Simulation summary

At the DFT (PBE) level, the (110) facet of tetragonal SnS2 (space group I-42d) (8.7 Å film) shows an EA of 5.03 eV. Experimentally, SnS2 (P-3m1) has an electron affinity of 4.24 eV.

At the DFT (PBE) level, orthorhombic BaCaTiNbO6 (space group Pmmm) shows a density of states within about 0.4 eV of the Fermi energy of 0.209 states/eV per atom.

According to DFT (r2SCAN), the (010) surface of HfTiO4 (space group P21212) (10.1 Å film) has a calculated E_gap of 3.22 eV. In experiments on HfTiO4 (orthorhombic, Pbcn), the optical gap is 3.42 eV (film, as deposited, indirect allowed transition, XPS Hf:Ti 0.48:0.52, optical absorption).

At the MACE-MPA-0+D3(BJ) (machine-learned potential) level, an isolated sheet of monoclinic Hf3Zr2S10 (space group C2/m) (2 layers) shows an energy of cleavage of 0.39 J m⁻².

According to DFT (r2SCAN), the point defect Al_Ga[0] in trigonal GaAlSb2 (space group P3m1) (36-atom cell, from the pure elements) has a formation enthalpy of -0.09 eV.

According to DFT (PBEsol), the (010) surface of BaSbBr (space group Fdd2) (5.1 Å film) has an ionization potential (IP) of 3.65 eV.

At the DFT (LDA) level, the (010) surface of SnGeO4 (space group Cmmm) (9.8 Å film) (remark: doubtful: it includes the strain energy of another functional's geometry) shows an E_surf of 1.43 J m⁻².

According to DFT (r2SCAN), the point defect Li_i[0] in trigonal Mg2GeO4 (space group P-3m1) (28-atom cell, from the pure elements) (remark: doubtful: it includes the strain energy of another functional's geometry) has a formation enthalpy of 0.21 eV.

According to DFT (r2SCAN), the point defect Vac_In[0] in chalcopyrite AgInSe2 (32-atom cell) has a calculated maximum bandgap in the neighbourhood of the Fermi energy of 0.557 eV and a calculated energy of the lowest unoccupied state relative to the highest occupied state of 0.000 eV. As measured, undoped AgInSe2 (chalcopyrite, I-42d) has a band gap of 1.24 eV (direct).

At the DFT (PBEsol) level, the point defect Zr_Ta[0] (site 3 of 3) in triclinic Zr2Ta5C7 (space group P-1) (28-atom cell, from the pure elements) shows a formation enthalpy of -0.51 eV.

According to rVV10, the (110) facet of α-LiFeO2-type LiInO2 (4.6 Å film) has an EA of 4.22 eV.

According to DFT (PBE), a (001)-cut slab of ScN (about 14 Å thick, with In for the outermost Sc) has a mean NN distance of 2.248 angstrom, a thickness d from the bottommost to the topmost atom of 11.49 angstrom and a substituent–host nearest-neighbor distance in the film of 2.259 angstrom.

At the DFT (PBEsol) level, IrPtSi2 (space group Pmn21) shows a calculated E_gap of 0.00 eV.

According to MACE-MPA-0+D3(BJ) (machine-learned potential), monoclinic BaSrHfZrO6 (space group C2/c) has a V/N of 14.4 Å3/atom.

According to WC, VTiCN (space group R3m) has a density of states within about 0.4 eV of the Fermi energy of 0.427 states/eV per atom.

According to DFT (PBE), the (110) facet of body-centered cubic W (4.5 Å film) has a density of states within about 0.2 eV of the Fermi energy of 1.009 states/eV per atom.